Task: estimate the PET-OMat-S (machine-learned potential) result for MoTaW2 (Cmm2).
Answer: bulk modulus 257 GPa